DFT results

Calculations on a Ge_In center (site 2 of 2) in indium orthovanadate-I (sublattice concentration 1/4) with r2SCAN meta-GGA yield a total magnetic moment per cell of 1 μ_B and a maximum atom-resolved spin moment of 0.181 μ_B.

With mBEEF, we obtain for BiAsSe (Pnma, no. 62) (remark: doubtful: it includes the strain energy of another functional's geometry) a formation energy of -0.1 eV per atom.

Calculations on the (001) surface of NaRhF6 (Fm-3m) (4.2 Å film) with HSE06 hybrid DFT yield a net spin moment of 0.2 Bohr magnetons per atom.

With HSE06 hybrid DFT, we obtain for an Al_B center in iridium monoboride (IrB) (P63/mmc, no. 194) (sublattice concentration 1/16) a D(E) averaged from about 0.4 eV below to about 0.4 eV above EF of 0.113 states/eV per atom.

Calculations on the (100) facet of Zr-Ga-Al compound ZrGa2Al (I-4m2, no. 119) (5.8 Å thick film) with HISS (remark: doubtful: it includes the strain energy of another functional's geometry) yield a γ_surf of 1.8 J m⁻².

With HSE06 hybrid DFT, we obtain for the (010) facet of Ag2CdSiS3Te (Cm, no. 8) (15.7 Å thick film) an electron affinity of 4.1 eV.

Calculations on the (110) facet of Y-Pd-Al compound Y5PdAl4 (P4/mmm, no. 123) (10.0 Å thick film) with vdW-DF2 yield a D(E) averaged from about 0.2 eV below to about 0.2 eV above EF of 0.703 states/eV per atom.

Calculations on a Ni_Zn center in ilmenite-type zinc metatitanate (sublattice concentration 1/8) with r2SCAN meta-GGA yield a total magnetic moment per cell of 2 μ_B and a maximum atom-resolved spin moment of 1.667 μ_B.

Calculations on a neutral S_i center in TaW3S7Se (Cm, no. 8) (calculated in a cell of 24 atoms) with HSE06+D3(BJ) (remark: doubtful: the average over energy may be far from the value at the Fermi level itself, and can even change the other way) yield a D(E) averaged from about 0.4 eV below to about 0.4 eV above EF of 0.165 states/eV per atom.

Calculations on ScIBr (P21/m) with r2SCAN+D3(BJ) yield a D(E) averaged from about 0.4 eV below to about 0.4 eV above EF of 0.720 states/eV per atom.

Calculations on a neutral Va_As center (site 1 of 3) in barium silver arsenide Ba2Ag6As5 (I4/mmm, no. 139) (calculated in a cell of 26 atoms) with r2SCAN meta-GGA yield a D(E) averaged from about 0.4 eV below to about 0.4 eV above EF of 0.264 states/eV per atom.

With r2SCAN meta-GGA, we obtain for BaTiV2O8 (P-3m1) a volume of 16 Å³/atom.

Calculations on the Hf-Ta-Fe compound HfTaFe4 (F-43m, no. 216) with DFT (PBEsol) yield a D(E) averaged from about 0.4 eV below to about 0.4 eV above EF of 1.065 states/eV per atom, a spin polarization P close to the Fermi level of -19.38 % and a maximum atom-resolved spin moment of 1.676 μ_B.

With HSE06 hybrid DFT, we obtain for the barium strontium lead oxide Ba2SrPbO5 (P-42m, no. 111) a formation energy of -2.1 eV per atom.

With r2SCAN+D3(BJ)-ATM, we obtain for a Sb_As center (site 3 of 3) in ordered GaP0.625As0.375 (P1, no. 1) (sublattice concentration 1/6) an energy of substitution of 0.8 eV.

Calculations on Hf3Zr2CN4 (I4mm) with HSE06 hybrid DFT yield a calculated electronic band gap of 0.0 eV.